{"compound": "hexagonal Os4Zr3Si2", "space_group": "P-6", "method": "PBE", "density ρ [g/cm³]": 12.35, "energy relative to the most stable decomposition products [meV per atom]": 134, "E_coh [eV per atom]": 7.38, "electronic DOS g(E_F) [per eV per atom]": 0.82}
{"compound": "rhombohedral W3Zn2O8", "space_group": "R3m", "method": "r2SCAN", "magnetic moment [μB per atom]": 0.00}
{"compound": "rhombohedral Tc2CoPbO6", "space_group": "R3", "method": "r2SCAN+U", "density ρ [g/cm³]": 7.88, "energy relative to the most stable decomposition products [meV per atom]": 90}
{"compound": "tetragonal ScBaF5", "space_group": "P4/nmm", "method": "r2SCAN+rVV10", "magnetic moment [μB per atom]": 0.00}